Calculated properties

LiCa₃C₄ (Immm) | r²SCAN | E_f -0.10 eV/atom
Li₂ScAl (I4/mmm) | r²SCAN | calculated density 2.07 g/cm³ | ΔE vs. competing phases 192 meV/atom | cohesive energy (E_coh) 2.74 eV/atom | density of states at the Fermi level 0.53 per eV per atom
ordered K₀.₅Na₀.₅NbO₃ (R3) | DD-RSH-CAM with spin-orbit coupling | computed energy gap 4.77 eV
CuMgF₅ (C2/c) | r²SCAN | mean atomic volume 12.4 Å^3/atom
InBr (indium monobromide) (Cmcm) | r²SCAN | calculated density 4.97 g/cm³ | ΔE vs. competing phases -25 meV/atom | cohesive energy (E_coh) 2.63 eV/atom [measured: density = 4.96 g/cm³ (orthorhombic)]
ScTi2B4C (R-3m) | r²SCAN | r2SCAN electron-phonon resistivity at 300 K in the lowest-resistivity direction 9.04 μΩ-cm | ratio of the largest to the smallest principal resistivity calculated with r2SCAN 1.28 | Ziman resistivity ρe-ph at T = 77 K (r²SCAN) 0.23 μΩ-cm | r2SCAN relative temperature coefficient of the electron-phonon resistivity, d(ln ρ)/dT, at 300 K 0.562 % per K | Drude mean free time of electrons at 300 K from the r2SCAN functional 27.2 fs | r2SCAN plasma frequency 4.29 eV
La₃As₂Te (P3̄m1) | r²SCAN | bulk resistivity at room temperature 25.9 μΩ-cm
SrSnH₆ (R3̄m) | r²SCAN | calculated density 3.78 g/cm³ | ΔE vs. competing phases 194 meV/atom | cohesive energy (E_coh) 2.44 eV/atom
SrPt₂Cd₂ (I4/mmm) | r²SCAN | calculated density 10.32 g/cm³ | ΔE vs. competing phases 8 meV/atom | cohesive energy (E_coh) 3.71 eV/atom | density of states at the Fermi level 0.37 per eV per atom
Cs₄NaBi₂ (R3̄m) | r²SCAN+rVV10 | calculated density 4.65 g/cm³ | ΔE vs. competing phases 25 meV/atom | cohesive energy (E_coh) 1.85 eV/atom
NaVO₃ (sodium vanadium trioxide) (P2₁/m) | r²SCAN (remark: without LO-TO splitting) | top zone-centre optical mode 988 1/cm
Ba2Mg3GeSb2 (P63/mmc) | r²SCAN | calculated density 4.31 g/cm³ | ΔE vs. competing phases 53 meV/atom | cohesive energy (E_coh) 3.08 eV/atom